First-principles data

- Pt5AgSe (space group P4/mmm): GGA-PBEsol lowest optical phonon frequency at Γ (imaginary shown as negative) 64.42 cm⁻¹
- ordered W0.5Mo0.5S3 (space group P3m1): PET-OMAD-S (machine-learned potential) lowest optical phonon frequency at Γ (imaginary shown as negative) -73.50 cm⁻¹
- HgMg3Se2Te2 (space group R3m): MACE-MPA-0 (machine-learned potential) lowest optical phonon frequency at Γ (imaginary shown as negative) 23.59 cm⁻¹
- SrMgHg2In2 (space group P-3m1): GGA-PBEsol lowest optical phonon frequency at Γ (imaginary shown as negative) 23.04 cm⁻¹
- Ga2NSb (space group P3m1), 15 GPa: r²SCAN lowest optical phonon frequency at Γ (imaginary shown as negative) 39.88 cm⁻¹
- TiPd3Au2 (space group Cmmm): EAM (force field) lowest optical phonon frequency at Γ (imaginary shown as negative) 82.81 cm⁻¹
- K2HfClBr5 (space group I4mm): PET-MAD-S 1.6 (machine-learned potential) lowest optical phonon frequency at Γ (imaginary shown as negative) -39.05 cm⁻¹
- CuAg (space group P21/m): HISS lowest optical phonon frequency at Γ (imaginary shown as negative) 70.94 cm⁻¹
- Sc3IrCu2Al3 (space group P-62m): MACE-MPA-0 (machine-learned potential) lowest optical phonon frequency at Γ (imaginary shown as negative) 102.3 cm⁻¹
- In2Al4As5Sb (space group P3m1): PET-OMAD-S (machine-learned potential) lowest optical phonon frequency at Γ (imaginary shown as negative) 29.87 cm⁻¹
- NaCrSe2 (space group P-3m1): PET-OMat-S (machine-learned potential) lowest optical phonon frequency at Γ (imaginary shown as negative) 113.2 cm⁻¹
- PbSiGe2 (space group Amm2): PET-OMat-S (machine-learned potential) lowest optical phonon frequency at Γ (imaginary shown as negative) 31.46 cm⁻¹